Relaxed structures from a DFT study of Mn on Si's site at the 30° Shockley partial in Si (Fd-3m)

They can include metastable forms and reference structures, such as a clean host or a free molecule. Learned potentials proposed many of the starting structures, and made any amorphous part.

The defect in the perfect supercell (MnSi575, charge +1, net moment 2 μB), relaxed in r2SCAN:
576
Lattice="20.0042 -18.8602 0 20.0042 18.8602 0 0 0 15.3993" pbc="T T T"
Si 20.005 -16.501 0
Si 22.228 -15.717 0
Si 15.559 -13.358 0
Si 22.226 -13.359 0
Si 17.782 -12.573 0
Si 24.45 -12.575 0.001
Si 11.114 -10.215 0
Si 17.781 -10.215 0
Si 24.447 -10.217 0
Si 13.336 -9.43 0
Si 20.004 -9.43 0
Si 26.672 -9.432 0.002
Si 13.336 -7.072 0
Si 20.003 -7.072 0
Si 26.662 -7.075 0.001
Si 8.891 -6.287 0
Si 15.559 -6.287 0
Si 22.226 -6.285 0.001
Si 28.889 -6.278 0.015
Si 8.891 -3.93 0
Si 15.559 -3.929 0
Si 22.225 -3.928 0
Si 28.887 -3.923 0
Si 35.568 -3.923 0.006
Si 4.447 -3.143 0
Si 11.114 -3.144 0
Si 17.781 -3.143 0
Si 24.447 -3.141 0.001
Si 31.109 -3.138 0.015
Si 4.446 -0.786 0
Si 11.114 -0.787 0
Si 17.782 -0.786 0.001
Si 24.448 -0.784 0
Si 31.117 -0.773 0.002
Si 37.788 -0.782 0.001
Si 0.003 0.002 0
Si 6.668 -0.002 0
Si 13.336 -0.002 0
Si 20.004 0 0
Si 26.67 0.002 0.001
Si 33.342 0.001 0.002
Si 6.667 2.356 0
Si 13.336 2.356 0
Si 20.005 2.357 0
Si 26.671 2.36 0
Si 33.341 2.361 0
Si 8.89 3.139 0
Si 15.559 3.141 0.001
Si 22.227 3.144 0
Si 28.894 3.145 0
Si 35.565 3.144 0
Si 8.889 5.497 0.001
Si 15.561 5.498 0.001
Si 22.228 5.501 0
Si 28.895 5.503 -0.001
Si 11.112 6.279 0.001
Si 17.783 6.284 0
Si 24.45 6.287 0
Si 31.118 6.287 0
Si 11.11 8.637 0.005
Si 17.786 8.641 0
Si 24.45 8.644 0
Si 20.008 9.43 0
Si 26.673 9.43 0
Si 13.367 11.768 0.044
Si 20.008 11.787 0.001
Si 26.673 11.787 0
Si 22.23 12.574 0
Si 22.228 14.931 0
Si 17.788 15.721 0.001
Si 18.894 -15.715 1.925
Si 18.893 -13.358 1.925
Si 25.56 -13.361 1.926
Si 14.448 -12.573 1.925
Si 21.116 -12.573 1.925
Si 14.448 -10.215 1.925
Si 21.115 -10.216 1.925
Si 27.781 -10.219 1.927
Si 10.002 -9.43 1.925
Si 16.671 -9.43 1.925
Si 23.338 -9.43 1.926
Si 10.002 -7.073 1.925
Si 16.67 -7.072 1.925
Si 23.335 -7.074 1.925
Si 30.003 -7.078 1.931
Si 12.225 -6.287 1.925
Si 18.892 -6.286 1.925
Si 25.558 -6.284 1.93
Si 32.218 -6.278 1.931
Si 5.557 -3.93 1.925
Si 12.225 -3.93 1.925
Si 18.892 -3.929 1.925
Si 25.558 -3.928 1.925
Si 32.233 -3.923 1.93
Si 7.78 -3.144 1.925
Si 14.447 -3.144 1.925
Si 21.114 -3.143 1.925
Si 27.779 -3.14 1.929
Si 34.455 -3.138 1.929
Si 1.113 -0.785 1.925
Si 7.779 -0.787 1.925
Si 14.448 -0.787 1.925
Si 21.115 -0.785 1.925
Si 27.782 -0.783 1.926
Si 34.454 -0.781 1.928
Si 3.336 0 1.925
Si 10.002 -0.002 1.925
Si 16.67 -0.001 1.925
Si 23.337 0.001 1.926
Si 30.003 0.003 1.93
Si 36.677 0.003 1.926
Si 3.334 2.357 1.925
Si 10.002 2.356 1.926
Si 16.671 2.357 1.926
Si 23.338 2.358 1.925
Si 30.006 2.362 1.924
Si 36.676 2.36 1.926
Si 5.557 3.142 1.925
Si 12.225 3.139 1.926
Si 18.893 3.142 1.925
Si 25.56 3.145 1.925
Si 32.229 3.145 1.926
Si 12.225 5.497 1.927
Si 18.895 5.5 1.925
Si 25.561 5.502 1.925
Si 32.23 5.503 1.924
Si 7.778 6.284 1.926
Si 14.447 6.281 1.923
Si 21.116 6.286 1.925
Si 27.784 6.287 1.925
Si 14.452 8.64 1.931
Si 21.117 8.644 1.925
Si 27.784 8.645 1.925
Si 9.999 9.426 1.928
Si 16.672 9.429 1.922
Si 23.34 9.43 1.925
Si 16.677 11.785 1.932
Si 23.34 11.787 1.925
Si 18.899 12.577 1.924
Si 25.562 12.573 1.925
Si 18.896 14.933 1.926
Si 21.119 15.719 1.925
Si 20.005 -16.502 3.85
Si 22.227 -15.717 3.85
Si 15.559 -13.358 3.85
Si 17.782 -12.573 3.85
Si 11.114 -10.215 3.85
Si 17.781 -10.215 3.85
Si 13.337 -9.43 3.85
Si 20.004 -9.43 3.85
Si 13.336 -7.072 3.85
Si 20.003 -7.073 3.85
Si 8.891 -6.287 3.85
Si 15.559 -6.287 3.85
Si 8.891 -3.93 3.85
Si 15.558 -3.929 3.85
Si 22.226 -3.929 3.85
Si 28.895 -3.929 3.85
Si 4.447 -3.143 3.85
Si 11.114 -3.144 3.85
Si 4.446 -0.786 3.85
Si 11.113 -0.787 3.85
Si 0.002 0.001 3.85
Si 6.668 -0.001 3.85
Si 13.336 -0.002 3.85
Si 15.558 3.141 3.85
Si 22.228 5.501 3.85
Si 28.896 5.502 3.849
Si 17.782 6.286 3.849
Si 24.45 6.287 3.85
Si 31.118 6.287 3.85
Si 24.45 8.644 3.85
Si 13.333 9.429 3.849
Si 20.005 9.43 3.85
Si 26.673 9.43 3.85
Si 26.673 11.787 3.85
Si 15.559 12.577 3.849
Si 22.228 12.575 3.849
Si 22.228 14.931 3.85
Si 17.785 15.719 3.85
Si 22.226 -13.36 3.85
Si 24.449 -12.574 3.85
Si 24.448 -10.217 3.85
Si 26.67 -9.431 3.851
Si 26.669 -7.074 3.851
Si 22.226 -6.286 3.851
Si 28.891 -6.286 3.853
Si 35.567 -3.926 3.852
Si 17.781 -3.143 3.85
Si 24.448 -3.142 3.851
Si 31.115 -3.139 3.852
Si 17.781 -0.786 3.85
Si 24.448 -0.785 3.85
Si 31.118 -0.782 3.851
Si 37.788 -0.784 3.85
Si 20.004 0 3.85
Si 26.67 0.002 3.852
Si 33.341 0.003 3.851
Si 6.668 2.356 3.85
Si 13.336 2.355 3.85
Si 20.005 2.357 3.85
Si 26.672 2.359 3.85
Si 33.341 2.36 3.85
Si 8.89 3.141 3.85
Si 22.227 3.144 3.85
Si 28.894 3.145 3.85
Si 35.564 3.145 3.85
Si 8.89 5.498 3.85
Si 15.56 5.5 3.851
Si 11.112 6.283 3.85
Si 11.112 8.64 3.851
Si 17.783 8.643 3.85
Si 13.341 11.785 3.855
Si 20.006 11.787 3.851
Si 18.894 -15.716 5.775
Si 18.893 -13.359 5.775
Si 25.56 -13.361 5.775
Si 14.448 -12.572 5.775
Si 21.115 -12.573 5.775
Si 14.448 -10.215 5.775
Si 21.115 -10.216 5.775
Si 27.782 -10.218 5.774
Si 10.003 -9.43 5.774
Si 16.671 -9.43 5.775
Si 23.337 -9.43 5.775
Si 10.003 -7.073 5.775
Si 16.67 -7.072 5.775
Si 23.336 -7.073 5.775
Si 30.005 -7.075 5.775
Si 12.225 -6.287 5.775
Si 18.893 -6.286 5.775
Si 25.558 -6.286 5.774
Si 32.223 -6.282 5.774
Si 5.558 -3.929 5.774
Si 12.225 -3.93 5.775
Si 18.892 -3.929 5.775
Si 25.56 -3.929 5.774
Si 32.231 -3.927 5.774
Si 7.78 -3.144 5.775
Si 14.447 -3.144 5.775
Si 21.114 -3.143 5.774
Si 27.782 -3.142 5.775
Si 34.453 -3.14 5.775
Si 1.113 -0.785 5.775
Si 7.779 -0.787 5.775
Si 14.447 -0.787 5.775
Si 21.115 -0.786 5.775
Si 27.783 -0.785 5.775
Si 34.453 -0.783 5.775
Si 3.335 0 5.775
Si 10.002 -0.002 5.775
Si 16.669 -0.001 5.775
Si 23.337 0.001 5.775
Si 30.005 0.003 5.775
Si 36.676 0.002 5.775
Si 3.334 2.357 5.775
Si 10.002 2.356 5.775
Si 16.67 2.357 5.775
Si 23.338 2.358 5.774
Si 30.007 2.36 5.774
Si 36.675 2.359 5.775
Si 5.557 3.142 5.775
Si 12.224 3.141 5.775
Si 18.893 3.143 5.775
Si 25.56 3.145 5.775
Si 32.229 3.146 5.775
Si 12.224 5.498 5.775
Si 18.894 5.5 5.774
Si 25.561 5.502 5.775
Si 32.23 5.503 5.775
Si 7.778 6.285 5.775
Si 14.446 6.285 5.774
Si 21.116 6.287 5.774
Si 27.784 6.287 5.774
Si 14.449 8.643 5.774
Si 21.116 8.644 5.775
Si 27.785 8.644 5.774
Si 10 9.428 5.774
Si 16.67 9.43 5.774
Si 23.339 9.431 5.775
Si 16.672 11.787 5.775
Si 23.338 11.787 5.774
Si 18.894 12.575 5.774
Si 25.561 12.574 5.775
Si 18.895 14.932 5.774
Si 21.118 15.718 5.775
Si 20.005 -16.502 7.699
Si 22.227 -15.717 7.699
Si 15.559 -13.358 7.699
Si 22.226 -13.36 7.699
Si 17.782 -12.572 7.699
Si 24.449 -12.574 7.699
Si 11.114 -10.215 7.7
Si 17.782 -10.215 7.7
Si 24.448 -10.217 7.699
Si 13.337 -9.43 7.7
Si 20.004 -9.43 7.7
Si 26.67 -9.431 7.698
Si 13.336 -7.072 7.7
Si 20.003 -7.073 7.7
Si 26.669 -7.074 7.698
Si 8.891 -6.287 7.699
Si 15.559 -6.287 7.7
Si 22.226 -6.286 7.699
Si 28.891 -6.286 7.697
Si 8.891 -3.93 7.7
Si 15.559 -3.929 7.7
Si 22.225 -3.929 7.699
Si 28.895 -3.929 7.7
Si 35.566 -3.926 7.698
Si 4.447 -3.143 7.699
Si 11.114 -3.144 7.7
Si 17.781 -3.144 7.699
Si 24.447 -3.142 7.698
Si 31.116 -3.139 7.696
Si 4.446 -0.786 7.699
Si 11.113 -0.787 7.7
Si 17.781 -0.786 7.7
Si 24.448 -0.785 7.699
Si 31.119 -0.782 7.698
Si 37.788 -0.784 7.699
Si 0.002 0.001 7.699
Si 6.669 -0.001 7.7
Si 13.336 -0.002 7.7
Si 20.004 0 7.699
Si 26.67 0.002 7.699
Si 33.341 0.003 7.699
Si 6.668 2.356 7.699
Si 13.336 2.355 7.7
Si 20.005 2.357 7.699
Si 26.672 2.359 7.699
Si 33.341 2.36 7.699
Si 8.89 3.141 7.7
Si 15.558 3.141 7.7
Si 22.227 3.144 7.699
Si 28.894 3.145 7.699
Si 35.564 3.145 7.699
Si 8.89 5.498 7.699
Si 15.56 5.5 7.698
Si 22.228 5.501 7.699
Si 28.896 5.502 7.7
Si 11.112 6.283 7.699
Si 17.782 6.286 7.699
Si 24.45 6.287 7.699
Si 31.118 6.288 7.699
Si 11.112 8.64 7.697
Si 17.783 8.643 7.698
Si 24.451 8.644 7.699
Si 13.333 9.429 7.7
Si 20.005 9.43 7.7
Si 26.673 9.43 7.699
Si 13.34 11.785 7.693
Si 20.006 11.787 7.698
Si 26.673 11.787 7.699
Si 15.559 12.577 7.7
Si 22.229 12.575 7.7
Si 22.229 14.932 7.699
Si 17.784 15.719 7.699
Si 18.894 -15.716 9.624
Si 18.893 -13.358 9.624
Si 25.56 -13.361 9.624
Si 14.448 -12.573 9.624
Si 21.116 -12.573 9.624
Si 14.448 -10.215 9.624
Si 21.115 -10.216 9.624
Si 27.781 -10.22 9.622
Si 10.003 -9.43 9.624
Si 16.671 -9.43 9.624
Si 23.338 -9.43 9.624
Si 10.002 -7.072 9.624
Si 16.67 -7.072 9.625
Si 23.335 -7.074 9.625
Si 30.002 -7.079 9.62
Si 12.225 -6.287 9.624
Si 18.892 -6.286 9.625
Si 25.557 -6.284 9.619
Si 32.217 -6.279 9.616
Si 5.557 -3.93 9.624
Si 12.225 -3.929 9.625
Si 18.892 -3.929 9.624
Si 25.557 -3.928 9.623
Si 32.233 -3.923 9.62
Si 7.78 -3.144 9.625
Si 14.447 -3.144 9.625
Si 21.114 -3.143 9.624
Si 27.779 -3.14 9.621
Si 34.454 -3.139 9.622
Si 1.113 -0.785 9.624
Si 7.779 -0.787 9.624
Si 14.447 -0.786 9.625
Si 21.115 -0.786 9.624
Si 27.782 -0.783 9.624
Si 34.454 -0.782 9.623
Si 3.336 0 9.624
Si 10.002 -0.002 9.625
Si 16.67 -0.001 9.624
Si 23.337 0.001 9.624
Si 30.003 0.002 9.62
Si 36.677 0.003 9.624
Si 3.334 2.357 9.624
Si 10.001 2.355 9.624
Si 16.671 2.356 9.624
Si 23.338 2.358 9.624
Si 30.007 2.361 9.624
Si 36.675 2.36 9.624
Si 5.557 3.142 9.624
Si 12.224 3.139 9.625
Si 18.893 3.142 9.624
Si 25.56 3.145 9.624
Si 32.229 3.145 9.624
Si 12.225 5.497 9.623
Si 18.894 5.499 9.624
Si 25.561 5.502 9.624
Si 32.23 5.503 9.624
Si 7.778 6.283 9.623
Si 14.447 6.279 9.625
Si 21.116 6.286 9.624
Si 27.784 6.287 9.624
Si 14.453 8.638 9.617
Si 21.118 8.643 9.624
Si 27.784 8.645 9.624
Si 9.999 9.426 9.62
Si 16.672 9.429 9.626
Si 23.34 9.43 9.624
Si 16.677 11.785 9.617
Si 23.34 11.787 9.624
Si 18.899 12.577 9.625
Si 25.562 12.573 9.624
Si 18.896 14.933 9.623
Si 21.119 15.718 9.624
Si 20.005 -16.501 11.549
Si 22.228 -15.716 11.549
Si 15.559 -13.358 11.549
Si 22.227 -13.359 11.549
Si 17.782 -12.573 11.549
Si 24.45 -12.575 11.549
Si 11.114 -10.215 11.549
Si 17.781 -10.215 11.549
Si 24.447 -10.217 11.549
Si 13.336 -9.43 11.549
Si 20.004 -9.43 11.549
Si 26.672 -9.432 11.547
Si 13.336 -7.072 11.549
Si 20.003 -7.072 11.55
Si 26.661 -7.075 11.547
Si 8.891 -6.287 11.549
Si 15.559 -6.287 11.55
Si 22.226 -6.286 11.549
Si 28.888 -6.279 11.534
Si 8.891 -3.93 11.549
Si 15.559 -3.929 11.549
Si 22.225 -3.928 11.549
Si 28.887 -3.924 11.55
Si 35.568 -3.923 11.544
Si 4.447 -3.143 11.549
Si 11.114 -3.144 11.549
Si 17.781 -3.143 11.549
Si 24.447 -3.142 11.548
Si 31.109 -3.141 11.536
Si 4.446 -0.786 11.549
Si 11.114 -0.787 11.549
Si 17.781 -0.786 11.55
Si 24.448 -0.785 11.549
Si 31.117 -0.775 11.549
Si 37.789 -0.782 11.548
Si 0.004 0.002 11.549
Si 6.668 -0.001 11.549
Si 13.336 -0.002 11.55
Si 20.004 0 11.549
Si 26.67 0.002 11.549
Si 33.342 0.001 11.548
Si 6.667 2.356 11.549
Si 13.336 2.356 11.55
Si 20.005 2.357 11.549
Si 26.671 2.36 11.549
Si 33.341 2.361 11.549
Si 8.89 3.14 11.549
Si 15.559 3.14 11.549
Si 22.227 3.144 11.549
Si 28.894 3.144 11.549
Si 35.564 3.145 11.549
Si 8.889 5.497 11.548
Si 15.561 5.497 11.549
Si 22.227 5.501 11.549
Si 28.895 5.502 11.549
Si 11.112 6.279 11.549
Si 17.783 6.284 11.549
Si 24.45 6.287 11.549
Si 31.118 6.287 11.549
Si 11.11 8.637 11.543
Si 17.786 8.641 11.548
Si 24.45 8.644 11.549
Si 20.008 9.429 11.549
Si 26.673 9.43 11.549
Si 13.369 11.762 11.5
Si 20.008 11.786 11.549
Si 26.673 11.788 11.549
Si 22.23 12.574 11.549
Si 22.228 14.931 11.549
Si 17.788 15.721 11.548
Si 13.335 9.41 11.553
Si 15.576 12.582 11.554
Si 18.895 -15.716 13.474
Si 18.893 -13.358 13.474
Si 25.558 -13.361 13.474
Si 14.448 -12.573 13.474
Si 21.116 -12.573 13.474
Si 14.448 -10.215 13.474
Si 21.115 -10.216 13.474
Si 27.774 -10.222 13.474
Si 10.002 -9.43 13.474
Si 16.67 -9.43 13.474
Si 23.338 -9.43 13.474
Si 10.002 -7.072 13.474
Si 16.67 -7.072 13.475
Si 23.335 -7.073 13.475
Si 29.943 -7.095 13.474
Si 12.225 -6.287 13.474
Si 18.892 -6.286 13.475
Si 25.559 -6.284 13.474
Mn 32.224 -6.284 13.47
Si 5.558 -3.929 13.474
Si 12.225 -3.929 13.474
Si 18.892 -3.929 13.475
Si 25.556 -3.927 13.474
Si 32.23 -3.864 13.477
Si 7.78 -3.144 13.474
Si 14.447 -3.144 13.475
Si 21.114 -3.143 13.474
Si 27.777 -3.139 13.474
Si 34.47 -3.14 13.475
Si 1.112 -0.785 13.474
Si 7.78 -0.787 13.474
Si 14.448 -0.787 13.475
Si 21.115 -0.785 13.474
Si 27.78 -0.782 13.475
Si 34.454 -0.774 13.475
Si 3.336 0 13.474
Si 10.002 -0.002 13.474
Si 16.67 -0.001 13.475
Si 23.337 0.001 13.474
Si 30.003 0.001 13.475
Si 36.681 0.003 13.474
Si 3.334 2.358 13.474
Si 10.002 2.356 13.474
Si 16.671 2.356 13.475
Si 23.338 2.358 13.474
Si 30.006 2.361 13.474
Si 36.675 2.362 13.474
Si 5.557 3.141 13.474
Si 12.225 3.141 13.475
Si 18.893 3.142 13.474
Si 25.56 3.144 13.474
Si 32.229 3.144 13.474
Si 12.225 5.499 13.475
Si 18.895 5.499 13.474
Si 25.561 5.502 13.474
Si 32.229 5.502 13.474
Si 7.78 6.279 13.474
Si 14.449 6.279 13.474
Si 21.117 6.286 13.474
Si 27.783 6.287 13.474
Si 14.457 8.637 13.474
Si 21.118 8.643 13.474
Si 27.784 8.645 13.474
Si 10.005 9.411 13.474
Si 16.676 9.426 13.474
Si 23.34 9.43 13.474
Si 16.68 11.782 13.475
Si 23.34 11.787 13.474
Si 18.9 12.575 13.474
Si 25.562 12.573 13.474
Si 18.895 14.932 13.474
Si 21.118 15.718 13.474
Si 13.334 9.413 15.393
Si 15.575 12.582 15.396
